Computed values

hexagonal InS (P6_3/mmc, #194)
functional: r²SCAN+D3(BJ)
remark: doubtful: it includes the strain energy of another functional's geometry
ΔE_f: -0.77 eV atom⁻¹
measured: InS (Pnnm): formation enthalpy -33 kcal/mol (298 K)

tetragonal LaFePtGe2 (I-4m2, #119), -1.5% (001) biaxial strain
functional: DFT-PBE
strain perpendicular to the (001) plane: 1.740 %

MoTe2, free-standing 2D crystal
functional: hybrid DFT (HSE06)
theoretical VBM–CBM gap: 1.60 eV

hexagonal WMoTe4 (P-6m2, #187), +0.8% (0001) biaxial strain
functional: HSE06@PBE
theoretical VBM–CBM gap: 1.08 eV

Nb3Sb (Pm-3n), -3.6% biaxial strain in the (001) plane
functional: DFT (r2SCAN)
lowest q = 0 optical phonon frequency ν_opt (minus sign if imaginary): 110.8 cm-1

CdCl2-type NiCl2 (R-3m), -1% biaxial strain in the (0001) plane
functional: r²SCAN+rVV10
strain perpendicular to the (0001) plane: 0.648 %

monoclinic NaCrO2 (C2/m, #12), uniaxial strain ∥ [001]: -1.5%
functional: DFT-PBE
largest local magnetic moment (spin contribution): 2.990 Bohr magnetons

tetragonal Sr2ZrTiO6 (I4/m, #87), -3% (110) biaxial strain
functional: rigid-ion Morse (force field)
strain energy E_s: 25.76 meV atom⁻¹
avg. in-plane stress (+ = tension): -11.13 GPa